At the r2SCAN+rVV10 level, AsSe2 (space group C2/m) shows a formation energy per atom of -0.08 eV per atom.
At the r²SCAN level, Pt5Cd3 (space group P4/mmm) shows a formation energy per atom of -0.31 eV per atom.